r2SCAN+rVV10 run on bare Si0.5Ge0.5(100) slab whose surface dimers are buckled with p(2×2) periodicity, reaction SiCl4 → SiCl3* + Cl*, A = 1.22 nm² per cell (remark: one random arrangement of the alloy; the saddle covers only part of the step) finished: zero-point correction to the TS energy referenced to the separated reactants = -0.01 eV
r2SCAN+rVV10 run on OH-terminated amorphous Al2O3 (7.2 OH nm⁻²), reaction C11H19O2* + H2 → Hthd + H* at a full inhibitor layer of 2,2,6,6-tetramethyl-3,5-heptanedione (enol) (bound by Hthd + OH* → C11H19O2* + H2O; 1.8 per nm²), A = 1.11 nm² per cell (remark: crowded by its periodic images; one patch of a glass that a learned potential made; the slab has a lower form) finished: zero-point correction to the TS energy referenced to the separated reactants = 0.14 eV